InS, ultrathin sheet | HSEsol | electron affinity: 4.14 eV
hexagonal WSeTe [P6$_{3}$mc, #186], ultrathin sheet, 2L | GGA-PBE (remark: doubtful) | electron affinity: 4.56 eV
trigonal Ga$_{3}$AlIn$_{2}$N$_{6}$(10$\bar{1}$0) slab [P31m, #157], film 14.8 angstroms in thickness | HSE06@PBE | electron affinity: 3.87 eV
Ge3SSeTe (010) surface [Cm], t_film = 8.0 Å | HSE | electron affinity: 3.91 eV
rhombohedral InGaNAs(11$\bar{2}$0) slab [R3m, #160], film 3.8 angstroms in thickness | r²SCAN | electron affinity: 3.58 eV
Li3Sc2AlAs3I3 [P31m], (10-10) surface, 6.0 Å film | GGA-PBE | electron affinity: 4.23 eV
α-SnO [P4/nmm, #129], ultrathin sheet, 1-layer slab | DFT-LDA | electron affinity: 2.78 eV [lab value: SnO (P4/nmm): electron affinity = 3.8 eV (printed film about 4 nm thick, UPS)]
orthorhombic ordered Cs$_{0.5}$Rb$_{0.5}$O(100) slab [Imm2, #44], film 6.3 angstroms in thickness | r²SCAN | electron affinity: 0.87 eV
Ge2BiSbTe5 [Cm], (010) surface, 6.1 Å film | GGA-PBE | electron affinity: 3.81 eV
rhombohedral ordered Ga$_{0.5}$Al$_{0.5}$Sb$_{0.25}$As$_{0.75}$(11$\bar{2}$0) slab [R3m, #160], film 8.3 angstroms in thickness | DFT-LDA | electron affinity: 4.13 eV
tetragonal ordered Ca$_{2}$Si$_{0.5}$Ge$_{0.5}$(101) slab [P4/mmm, #123], film 16.4 angstroms in thickness | GGA-PBEsol | electron affinity: 2.29 eV
rutile (TiO$_{2}$), (100) slab, film 9.3 angstroms in thickness | GGA-PBE | electron affinity: 5.28 eV [lab value: TiO2 (rutile, P42/mnm): electron affinity = 4 eV (single crystal, derived from Au barrier height, assuming effective mass 9 m0, Au Schottky barrier)]
KCdSb [P4/nmm], (100) surface, 19.2 Å film | r²SCAN | electron affinity: 2.82 eV
orthorhombic LaScO$_{3}$(100) slab [Pnma, #62], film 5.8 angstroms in thickness | GGA-PBEsol | electron affinity: 2.02 eV
orthorhombic Sr$_{2}$HfO$_{4}$(010) slab [Pbam, #55], film 10.3 angstroms in thickness | PBE0@PBE | electron affinity: 0.93 eV
monoclinic Cs$_{2}$HfS$_{3}$(010) slab [P2$_{1}$/m, #11], film 7.7 angstroms in thickness | HSE06@PBE | electron affinity: 1.36 eV